Zr4Au4AlGa3 (P-43m) by DFT-HSE06 → me* 0.36 m0
HfZrSSe3 (P2/m), neutral Hf self-interstitial, 24-atom simulation cell by r2SCAN+D3(BJ) → largest atomic shift in the host crystal 0.110 Å
yttrium gold aluminum silicide YAu2Al4Si (P4/nmm) by DFT-PBEsol → density of electronic states g(E) within roughly 0.4 eV on either side of the Fermi level 0.229 states/eV per atom
rubidium chromium fluoride RbCrF6 (R-3) by PBEsol+DMFT → max. long-lived d moment (PM state) 1.007 μB, maximum short-time (τ = 0) d-shell moment 1.668 μB
Ba2LuInO5 (Cm) by DFT-HSE06 → volume 17.5 Å^3/atom
RbAu2AsS4 (I222), (100) surface plane, film thickness 9.3 Å by DFT-HSE06 → calculated band gap 2.19 eV
barium cobalt gold phosphide BaCoAuP (P4/nmm) by DFT-PBEsol → minimum optical phonon frequency ω_min at the Γ point (imaginary modes negative) 30.90 cm⁻¹
GdY2Ag3In3 (Amm2) by PET-OMat-S (machine-learned potential) → formation energy per atom -0.44 eV atom⁻¹
calcium gold antimonide CaAuSb (P63mc) by DFT-r2SCAN → cell length a 4.649 Å, lattice parameter c 8.101 Å, D_calc 7.860 g cm⁻³, average nearest-neighbor distance 2.878 Å, smallest interatomic separation 2.716 Å
monoclinic double perovskite MgLa2HfO6, substitutional N on the O site (site 1 of 3), site fraction 1/24 by DFT-HSE06 → calculated width of the largest electronic gap close to EF 3.112 eV, calculated highest occupied to lowest unoccupied eigenvalue gap 2.353 eV, cell spin magnetic moment 1 μB, maximum local spin moment 0.708 μB
CdPSe2S (C2/m), 2D sheet, 2-layer stack by DFT (LDA) → electron affinity 4.51 eV
Mn6GeSn (Pm-3) by DFT-PBEsol → magnetization M 0.78 μB/atom